DFT results

At the PBEsol+SOC level, GdGa3O6 (R3, no. 146) shows a calculated bandgap of 2.66 eV.
According to HSE06, RuPt2Al4 (R-3m) (+1% uniaxial strain along [0001]) has a calculated bandgap of 0.00 eV.